Simulation summary

DFT-r2SCAN run on amorphous Ga-Zn oxide (Ga:Zn = 1:2), O atom (bonded to 2 Ga and 1 Zn; 3.79 Å from the defect) at interstitial H (charge -1; as a hydroxyl; nearest metals Zn at 2.3 Å, Zn at 2.4 Å, Zn at 2.4 Å, Zn at 2.7 Å and Ga at 2.9 Å) (remark: such values missed their lab check; a learned potential made the glass; it may ionize in a larger cell; metals trap two of the electrons, and in HSE06 such forms are almost never as stable as charge +1; includes a lasting rearrangement of the glass) finished: quadrupole coupling C_Q of ¹⁷O = 4.04 MHz, field-gradient asymmetry η = 0.54
TASK run on Ge vacancy near the GeO2/Ge(001) interface, 7.9 Å into the Ge from interface 1, Ge coordination 4 (remark: one site in one model; one charge is only metastable; a nearby site is lower; a lower state of another sort isn't counted; not converged with the cell's size; the same calculation in HSE06 missed its lab check) finished: transition level above valence band of Ge (-3/-4) = 0.95 eV
rev-vdW-DF2 run on amorphous SiO2 slab bearing 4.1 OH per square nanometer of surface, band of the Si-O stretch of OH bonded to Si (mixed with the motion of the slab's own bonds; the lower in wavenumber of 2 such; 4 modes per cell) at the reacting site before the step O-H* + SiMe3(NMe2) → O-SiMe2(NMe2)* + CH4, lateral cell size 1.5 nm² (remark: not checked against measurements; one small patch, and a learned potential made the glass) finished: infrared intensity (per cell, field normal to the surface) = 250 km/mol
r2SCAN+rVV10 run on free-standing TiO2(110) (α-PbO2-type parent phase, Pbcn, No. 60, thickness of 4 cation layers), indices for (a, b, c) = (4.5, 5.5, 4.9) Å, 3 H2O(ads) per 35 Å² on each side (remark: not checked against measurements; some molecules are loosely bound and turn easily; sensitive to the arrangement of H) finished: change from the bulk in the spacing between cation layers 1 and 2 (counted from the face with the higher vacuum level) = 0.0 %, change from the bulk in the spacing between cation layers 2 and 3 (counted from the face with the higher vacuum level) = 0.1 %, change from the bulk in the spacing between cation layers 3 and 4 (counted from the face with the higher vacuum level) = 0.1 %
r2SCAN on r2SCAN+rVV10 geometries run on non-crystalline TiSi2O6, one CO molecule (remark: not checked against measurements; a learned potential made the glass; in some cells counted from a lower form of the glass) finished: solution energy at the lowest site (from the free gas, negative if bound, median over 5 cells) = -0.15 eV
r2SCAN+rVV10//rev-vdW-DF2 run on CO adsorbed on Si-terminated PtSi(011) (axes b < a < c) carrying 5.1 preadsorbed Cl per nm², simulation cell of 1.58 nm² in the surface plane (remark: the same calculation in rev-vdW-DF2 missed its lab check on clean surfaces) finished: adsorption energy (negative if bound) = -0.57 eV, change in adsorption energy from the clean surface (positive if weaker) = 0.22 eV
HISS + transition-state theory with r2SCAN prefactors run on interstitial H in a non-crystalline In-Ga-Mg mixed oxide (In:Ga:Mg = 1:1:1 by moles of metal), N = 154 atoms, sample 2 (remark: a learned potential made the glass; the activation energy is too high, to judge by measurements on In-Ga-Zn oxides) finished: log10 of the defect's diffusivity in cm²/s (charge +1, at 100 °C) = -16.1, log10 of the defect's diffusivity in cm²/s (charge +1, at 200 °C) = -13.1, log10 of the defect's diffusivity in cm²/s (charge +1, at 300 °C) = -11.2, log10 of the defect's diffusivity in cm²/s (charge +1, at 400 °C) = -9.9
r2SCAN+rVV10 run on isolated slab with 6 metal-atom layers built from bulk antipolar Pbca HfO2 in the (001) orientation, Miller indices referred to a 10.0 × 5.2 × 5.0 Å cell, under +1.5% biaxial strain, clean surfaces (remark: not checked against measurements; it may have no barrier to the lower form; only metastable) finished: surface energy (mean of both faces, relative to the equally strained crystal) = 2.2 J/m2, energy relative to the bulk monoclinic (P21/c) phase without strain = 661.1 meV per cation, energy above the lowest structure found for this film = 67 meV per cation, magnitude of the difference between its faces' vacuum levels = 0.00 eV
ωB97M-V//r2SCAN+rVV10 run on clean GaP(110), reaction Mg(C5H5)2(g) → MgC5H5* + C5H5* (dissociative adsorption; MgC5H5 goes to the Ga atom and C5H5 to the P atom) at two top atoms that face each other across a trough (bare Ga and bare P), 1.25 nm² cell (remark: not checked against measurements) finished: adsorption energy before reaction (negative if bound) = -1.10 eV, reaction energy (from the separated reactants to the product) = -0.17 eV
HSE06 on r2SCAN geometries run on amorphous In2O3 (a-In2O3), In atom (bonded to 5 O at 2.07 to 2.26 Å), quenched structure 5, no defects (remark: such values missed their lab check, which had only other elements; a learned potential made the glass) finished: quadrupole coupling C_Q of ¹¹⁵In = 286 MHz
DFT-PBEsol run on Ge(111), with one H on each top Ge atom, band of the antisymmetric C-H stretch of CH3 bonded to Si (6 modes per cell) at the reacting site after the step Ge-H* + SiMe3(NMe2) → Ge-SiMe3* + HNMe2, 1.2 nm² cell (remark: not checked against measurements; the product may have lower forms) finished: infrared intensity (per cell, field normal to the surface) = 8.3 km/mol
DFT-r2SCAN run on interstitial O in a non-crystalline In-Ga-Zn mixed oxide (In:Ga:Zn = 1:4:1 by moles of metal), site where the defect resides as a peroxide in charge state 0, first O coordinated by Ga (1.92, 1.95 Å), second O by Ga (2.03 Å) and Zn (2.06 Å), Fermi level at the conduction band minimum, relative to ½O2 (remark: a learned potential made the glass; not checked against measurements, and a related check on crystals missed; one site in one model; includes a lasting rearrangement of the glass) finished: formation energy (charge -2) = -1.37 eV